## ruthenium tetroxide (C2/c), +2% equibiaxial strain in (001)
GW (G₀W₀@r2SCAN) results
calculated energy gap: 4.95 eV

## manganese(III) oxide (R-3), -2% equibiaxial strain in (0001)
DFT (LDA) results
calculated energy gap: 0.00 eV
experimental value: unstrained Mn2O3 (ζ, perovskite, P-1): band gap 0.45 eV (direct)

## ThSnSe3 (P21/m)
DFT-PBEsol results
hole effective mass mh* harmonically averaged over directions: 1.017 m₀
Voigt–Reuss–Hill shear modulus: 27.58 GPa
VRH Young's modulus: 69.37 GPa
Hill-averaged Poisson ratio: 0.258
polycrystalline P-wave velocity: 3.429 km/s

## SnVZrS6 (P3m1)
rev-vdW-DF2 results
maximum atom-resolved spin moment: 1.141 μB

## CSe2 (P63/mmc)
DFT-r2SCAN results
electronic density of states near the Fermi level (within about 0.2 eV): 0.594 states/eV per atom

## Cu3Co (Cmcm), ++−− spin pattern
DFT-r2SCAN results
net magnetization: 0.00 Bohr magnetons per atom

## ZnLi2Si (F-43m)
mTASK results
electron effective mass: 0.45 m₀

## Pd5FeV2 (P-4m2), at the lattice parameters of V2FeCu5
DFT-PBEsol results
remark: doubtful
avg. NN distance rNN: 2.452 angstrom
d_avg (Pd site to first-shell neighbours): 2.572 angstrom

## In5Ag (Cmmm), -1.6% equibiaxial strain in (100)
PET-OMat-S (machine-learned potential) results
remark: doubtful: it relaxed to a cell whose proportions differ from the given one's by over 8%
E(ε) − E(0): 0.617 meV atom⁻¹
mean in-plane stress σ∥ (positive = tensile): -0.033 GPa

## Bi7O5F11 (C2)
SevenNet-l3i5 (machine-learned potential) results
ΔHf: -2.10 eV per atom

## Ni5VAs (P4/mmm)
PET-OMat-S (machine-learned potential) results
elastic stiffness c44: 84.42 GPa
Hill-averaged Poisson ratio: 0.323
polycrystalline P-wave velocity: 5.648 km/s
isotropic aggregate VS: 2.891 km/s
elastic-constant Debye temperature TD: 418.4 K

## Bi4Ag2Mg2Sr3 (P-3m1)
DFT-PBEsol results
Voigt–Reuss–Hill shear modulus: 23.64 GPa
VRH Young's modulus: 59.13 GPa
elastic stiffness c11: 84.88 GPa
elastic stiffness c12: 36.61 GPa
elastic stiffness c13: 20.18 GPa
elastic stiffness c33: 50.57 GPa

## Al2In2PAs3 (Cmmm)
DFT-r2SCAN results
ΔHf: -0.14 eV per atom

## PdCa4Se6 (R-3c)
HSE06@PBE results
calculated lowest direct bandgap: 0.637 eV

## C26H16O2 (P21/c), +3% (010) biaxial strain, out-of-plane dimension fixed
r2SCAN+D3(BJ)-ATM results
hole effective mass mh* harmonically averaged over directions: 2.430 m₀
E(ε) − E(0): 0.950 meV atom⁻¹
mean in-plane stress σ∥ (positive = tensile): 0.438 GPa

## AlFe6Si (P4/mmm)
DFT-PBEsol results
elastic stiffness c13: 179.2 GPa
elastic stiffness c33: 232.8 GPa
elastic stiffness c44: 142.5 GPa
maximum atom-resolved spin moment: 2.324 μB
Hill-averaged Poisson ratio: 0.333

## Sc3As2Se (C2/c)
DFT (LDA) results
calculated energy gap: 0.00 eV

## GeSi2 (P-3m1), +1.2% equibiaxial strain in (0001)
GFN1-xTB (tight binding) results
E(ε) − E(0): 3.384 meV atom⁻¹
mean in-plane stress σ∥ (positive = tensile): 1.948 GPa

## GeSiC (Ima2), at 9 GPa
WC results
electronic density of states near the Fermi level (within about 0.2 eV): 0.360 states/eV per atom

## C14H12N2Se4 (P-1)
BEEF-vdW results
remark: doubtful: it includes the strain energy of another functional's geometry
ΔHf: 0.07 eV per atom

## Al3CuCo2 (P4/mmm), +1.5% (100) biaxial strain, out-of-plane dimension fixed
BEEF-vdW results
electronic density of states near the Fermi level (within about 0.2 eV): 0.465 states/eV per atom
E(ε) − E(0): 5.557 meV atom⁻¹
mean in-plane stress σ∥ (positive = tensile): 4.670 GPa

## GaIn3TeSe3 (R3m), uniaxially strained by -2.4% along [11-20]
HSE06+D3 results
calculated energy gap: 0.82 eV

## Mn3Ta5 (P4/mmm), uniaxially strained by +1.5% along [001]
DFT-PBEsol results
cell volume per atom: 15.0 Å³ per atom

## InFeTa2O8 (Cm)
DFT-HSE06 results
ΔHf: -2.45 eV per atom

## Sn2CaTe3 (P-3m1), +2% equibiaxial strain in (0001)
GLLB-SC results
hole effective mass mh* harmonically averaged over directions: 0.183 m₀

## AlSiO3 (P-31m), +1.5% equibiaxial strain in (0001)
DFT-HSE06 results
out-of-plane strain ε⊥ for the (0001) orientation: -0.882 %

## Pb2CaB6O12 (R-3), -2.25% biaxial strain in the (0001) plane
MS-PBEl results
hole effective mass mh* harmonically averaged over directions: 1.584 m₀

## Nb4Ti (C2/m)
PET-OMat-S (machine-learned potential) results
remark: without LO-TO splitting
highest Γ-point phonon frequency: 182 cm-1

## plutonium sesquioxide (P-3m1)
LDA+U results
net magnetization: 2.00 Bohr magnetons per atom

## InTlKF7 (Amm2)
HSE06+BSE results
binding energy Eb of the lowest-energy direct exciton: 0.994 eV
lowest bright exciton energy: 3.662 eV
refractive index at 589 nm including excitonic effects: 1.639

## ordered GaP0.5As0.5 (P-3m1)
GFN1-xTB (tight binding) results
cell volume per atom: 19.3 Å³ per atom

## CuCo3CaB (P6/mmm), +0.75% equibiaxial strain in (0001)
DFT-PBEsol results
cell volume per atom: 12.3 Å³ per atom